Computed values

clean Ru(0001) surface, reaction MoOCl4 → MoOCl3* + Cl*, cell footprint 1.01 nm² | r2SCAN+rVV10 (remark: not checked against measurements) | energy of the adsorbed products relative to the separated reactants -5.67 eV
clean TiN(100), reaction Ru(tmm)(CO)3 → Ru(tmm)(CO)2* + CO* (Ru(tmm)(CO)3 = tricarbonyl(trimethylenemethane)ruthenium) at a full inhibitor layer of pinacolborane (bound by HBpin → HBpin*; 2.2 per nm²), less one molecule per cell,, cell footprint 1.78 nm² | optB88-vdW//r2SCAN+rVV10 (remark: not checked against measurements; its electronic state is in doubt; the inhibitors move aside, over an unknown barrier) | energy of the adsorbed products relative to the separated reactants -1.52 eV